Formula & Space group & Functional & Result \\
\hline
AgMo$_{3}$O$_{16}$P$_{3}$ & P-1, no. 2 & r2SCAN+U & energy separation to the next valence band of the same spin 0.02 eV \\
MgRa$_{2}$P$_{2}$ & Cmc2$_{1}$, no. 36 & r2SCAN+rVV10 & closest Mg–P contact distance 2.65 Å; closest Ra–P contact distance 3.18 Å \\
PuCd$_{2}$HgO$_{6}$ & P1, no. 1 & r2SCAN+U & onset of opposite-spin states below the top of the valence band 0.51 eV; conduction band edge splitting ΔE$_{c}$ between spin channels 0.53 eV \\
LaZn3As3 & R-3 & DFT (r2SCAN) & elastic tensor component C$_{15}$ -7.1 GPa \\
Ir$_{2}$GeSb & Pmc2$_{1}$, no. 26 & DFT (r2SCAN) & mean Bader charge on iridium atoms -0.68 e; mean Bader charge on germanium atoms 0.59 e; mean Bader charge on antimony atoms 0.77 e \\
InY$_{2}$RbSe$_{4}$ & P-6m2, no. 187 & r2SCAN+rVV10 & bandgap pressure coefficient α$_{P}$ -114 meV/GPa; calculated dE_g/d ln V 4.78 eV; calculated volume deformation potential of the minimum direct band gap 4.58 eV; hydrostatic bulk modulus 42.1 GPa \\
Ga$_{6}$LaCa$_{2}$ & P6/mmm, no. 191 & DFT (r2SCAN) & volume-normalised absorption cross-section of a small spherical particle in water over 400–700 nm 15 μm²/μm³; volume-normalised absorption cross-section of a small spherical particle in water over 700–1350 nm 6.8 μm²/μm³ \\
Mo$_{2}$BiLiO$_{8}$ & I-4, no. 82 & r2SCAN shifted to the HSE06 gap+SOC & absorption threshold for vertical transitions at α = 1 μm⁻¹ 3.74 eV; calculated absorption onset relative to the band gap 0.49 eV; absorption threshold for vertical transitions at α = 10 μm⁻¹ 3.76 eV; α$_{dir}$(589 nm) 0.00 per μm; theoretical maximum power conversion efficiency of a 0.5 μm thick solar cell from direct absorption 0.4 % \\